[DFT-PBEsol] rutile RuO2, (001)-oriented surface, 4.6 Å film: specific surface energy = 2.3 J/m²
[EAM (force field)] 4H-Cu in P63/mmc, (0001) surface, 10.3 Å film: specific surface energy = 1.2 J/m²; vs measured: Cu (Fm-3m): mean surface energy 1.7 J/m² (solid-vapor)
[PET-MAD-S 1.6 (machine-learned potential)] hexagonal delafossite ScCuO2, (11-20)-oriented surface, 4.9 Å film: specific surface energy = 1.4 J/m²
[DFT (LDA)] monoclinic ZrO2, (010)-oriented surface, 7.9 Å film (remark: doubtful: it includes the strain energy of another functional's geometry): specific surface energy = 2.6 J/m²; vs measured: ZrO2 (monoclinic, P21/c): mean surface energy 3.4 J/m² (surface enthalpy, anhydrous surface, averaged over facets, calorimetry on nanoparticles)
[WC] Ag1 Al1 in P-6m2, #187, (11-20)-oriented surface, 4.4 Å film (remark: doubtful: it includes the strain energy of another functional's geometry): specific surface energy = 1.3 J/m²
[DFT-PBEsol] C1 N2 Zr3 in Immm, #71, (001)-oriented surface, 9.9 Å film (remark: doubtful: it includes the strain energy of another functional's geometry): specific surface energy = 2.6 J/m²
[EAM (force field)] β-Co, (110)-oriented surface, 6.1 Å film: specific surface energy = 2.7 J/m²; vs measured: Co (Fm-3m): mean surface energy 2.282 J/m² (high temperature, near melting point)
[PET-MAD-S 1.6 (machine-learned potential)] In1 N2 Sc1 in P4/mmm, #123, (110)-oriented surface, 4.6 Å film: specific surface energy = 1.1 J/m²
[DFT-PBE] gamma-LiFeO2, (001)-oriented surface, 8.4 Å film (remark: not the ground state): specific surface energy = 0.5 J/m²
[DFT-PBEsol] CsCl-type LiPb, (110)-oriented surface, 7.6 Å film (remark: doubtful: it includes the strain energy of another functional's geometry): specific surface energy = 0.6 J/m²
[DFT (r2SCAN)] Ge1 Si1 W1 in Cmcm, #63, (001)-oriented surface, 11.6 Å film (remark: doubtful: it includes the strain energy of another functional's geometry): specific surface energy = 2.1 J/m²
[DFT (r2SCAN)] Nb1 Ru2 Ta1 in P4/mmm, #123, (110)-oriented surface, 4.3 Å film (remark: doubtful: it includes the strain energy of another functional's geometry): specific surface energy = 2.5 J/m²
[vdW-DF-cx] monoclinic HfO2, (010)-oriented surface, 10.3 Å film (remark: doubtful: it includes the strain energy of another functional's geometry): specific surface energy = 2.9 J/m²
[DFT-PBEsol] Nb1 O5 P1 in P4/nmm, #129, (100)-oriented surface, 9.7 Å film: specific surface energy = 1.3 J/m²
[PET-MAD-S 1.6+D3(BJ) (machine-learned potential)] Ba1 Bi1 Sr1 in Imm2, #44, (100)-oriented surface, 10.3 Å film: specific surface energy = 0.5 J/m²
[vdW-DF-cx] beta-Si3N4 in P63/m, (0001) surface, 7.3 Å film (remark: doubtful: it includes the strain energy of another functional's geometry): specific surface energy = 3.2 J/m²; vs measured: Si3N4 (phase not stated): mean surface energy 1.8 J/m² (clean powder surface)